Calculated properties

| compound | symmetry | system | method | remark | result |
|---|---|---|---|---|---|
| O6P2Pb | C2/m, No. 12 | - | r²SCAN | - | conduction-band effective mass 0.62 m0 |
| AgCuFr2O4 | Amm2, No. 38 | uniaxially strained by +1% along [100] | r²SCAN | - | min. optical phonon freq. at Γ (imag. as negative) 42.32 cm⁻¹ |
| BiScSe3 | P21/m, No. 11 | - | GGA-PBEsol | - | conduction-band effective mass 0.54 m0 |
| Al3B4N7 | R3m, No. 160 | P = 10 GPa | PET-OMat-S (machine-learned potential) | - | average κL at room temperature 71.31 W/(m K); 300 K lattice thermal conductivity (LTC) transverse to the c axis 75.63 W/(m K); lattice thermal conductivity κL along c at room temperature 62.66 W/(m K); Tr(κL)/3 at room temperature with zero isotopic mass variance 73.61 W/(m K) |
| Mg2S4TeZn3 | R3m, No. 160 | - | LDA | - | volume per atom 22 Å³/atom |
| TiNiGe | P-62m | - | HSEsol | - | volume per atom 13 Å³/atom |
| Ag2In2Se3Te3Zn2 | P1, No. 1 | - | GGA-PBEsol | - | calculated E_gap 0.0 eV |
| H2Hf2Pt | I4/mmm, No. 139 | - | HSE06 | - | elastic stiffness c33 225.0 GPa; elastic stiffness c44 57.96 GPa; VRH Poisson's ratio 0.389; longitudinal wave speed cL in a polycrystal 3.894 km s⁻¹; polycrystalline transverse sound velocity 1.659 km s⁻¹; Debye temperature from elastic constants 239.8 K |
| Au4CaPd2 | I4/mmm, No. 139 | - | r2SCAN-L | - | electronic density of states near the Fermi level (within about 0.2 eV) 0.338 states/eV per atom |
| LaMo2N6Y | Amm2, No. 38 | -2.25% equibiaxial strain in (010), other strain components zero | r²SCAN | doubtful | static dielectric constant κ 24 |
| C4Mo2TaW | P2/m, No. 10 | - | HSE06 | - | electronic density of states near the Fermi level (within about 0.2 eV) 0.421 states/eV per atom |
| ordered Sn0.5Si0.5As | I-42d, No. 122 | - | AM05 | - | ΔEf 0.1 eV per atom |
| Al4AuCaGe2 | R-3m, No. 166 | - | r²SCAN | - | ΔEf -0.5 eV per atom |
| Co4La2Nb3Ta | C222, No. 21 | - | PET-OMat-S (machine-learned potential) | - | arithmetic mean of the Voigt and Reuss shear moduli 41.17 GPa; Young's modulus E in the Hill approximation 108.7 GPa; VRH Poisson's ratio 0.320; longitudinal wave speed cL in a polycrystal 4.292 km s⁻¹; polycrystalline transverse sound velocity 2.210 km s⁻¹; Debye temperature from elastic constants 275.3 K |
| As2BaSrZn | Cmc21, No. 36 | - | PBEsol+D3(BJ) | - | calculated direct band gap 0.441 eV |
| Sr2Au4ZnGaIn2 | C222 | - | r²SCAN | - | min. optical phonon freq. at Γ (imag. as negative) 31.45 cm⁻¹ |